O vacancy close to the o-HfO<sub>2</sub>(100)/a-Al<sub>2</sub>O<sub>3</sub> heterointerface, 0.7 Å into the amorphous Al2O3 from interface 1, total charge +1, reaction: H in the O vacancy → the vacancy + H on a nearby anion
functional: HSE06 + transition-state theory with a kT/h prefactor
remark: one path at one site in one model; an end point may not be fully relaxed; not checked against measurements
log10 of the ZPE-corrected forward rate constant in s⁻¹ at 125 °C: -32.8
log10 of the ZPE-corrected forward rate constant in s⁻¹ at 400 °C: -13.9

an O vacancy near the interface of Al2O3 on In0.5Ga0.5As(110), 2.3 Å into the amorphous Al2O3 from interface 1, the upper (110) face of In0.5Ga0.5As against Al2O3, total charge +1, reaction: H in the O vacancy → the vacancy + H on a nearby anion
functional: HISS + transition-state theory with a kT/h prefactor
remark: one path at one site in one model; not checked against measurements
log10 of the ZPE-corrected forward rate constant in s⁻¹ at 125 °C: -15.7
log10 of the ZPE-corrected forward rate constant in s⁻¹ at 400 °C: -3.8
log10 k<sub>r</sub> (s⁻¹, ZPE-corrected, T = 125 °C): -0.2
log10 k<sub>r</sub> (s⁻¹, ZPE-corrected, T = 400 °C): 5.4